Simulation summary

intermetallic ZrZn2In(001) surface (#123)
functional: r²SCAN
specific surface energy: 1.46 J/m^2

lanthanum tin selenide La2SnSe5 (#55), (201) slab
functional: r2SCAN+rVV10
specific surface energy: 0.64 J/m^2